{"compound": "α-cristobalite SiO₂(101) surface with 4.9 single silanol groups per nm²", "system": "band of the C-H stretch of CH bonded to two C and Ru (5 modes per cell) at the reacting site after the step O-H* + RuCp2 → O-Ru(C5H5)* + CpH, cell area 1.6 nm²", "method": "rev-vdW-DF2", "remark": "not checked against measurements; the product may have lower forms", "absolute IR intensity A per cell (E-field perpendicular to the surface) [km/mol]": 3.0}
{"compound": "Si(100)-(2×1) surface made up of H–Si–Si–NH₂ dimers with all NH₂ groups on one side of the row", "system": "band of the wag of NH2 bonded to Si (mixed with the Si-N stretch of NH2 bonded to Si; the higher in wavenumber of 2 such; one mode per cell) at the reacting site after the step N-H* + MoO2Cl2 → N-MoO2Cl* + HCl, cell area 1.2 nm²", "method": "DFT (PBEsol)", "remark": "not checked against measurements; the product may have lower forms; rough, from few k-points", "absolute IR intensity A per cell (E ∥ surface, both directions summed) [km/mol]": 340}